First-principles data

## amorphous SiO2 with a methylated surface, used as a model of SiOCH, having 2.8 Si-CH3 and 1.4 OH per square nanometer, reaction O-H* + TaCl5 → O-TaCl4* + HCl, 1.45 nm² supercell
r²SCAN+rVV10 results
remark: one patch of a glass that a learned potential made; the slab may have a lower form
H-Cl distance at the transition state (a bond that the reaction forms): 1.45 Å
Ta-O distance at the transition state (a bond that the reaction forms): 2.02 Å
O-H distance at the transition state (a bond that the reaction breaks): 1.34 Å
Ta-Cl distance at the transition state (a bond that the reaction breaks): 2.69 Å
lower bound on the transition state's imaginary frequency: 605 cm-1
zero-point correction to the transition-state energy (relative to the separated reactants): -0.12 eV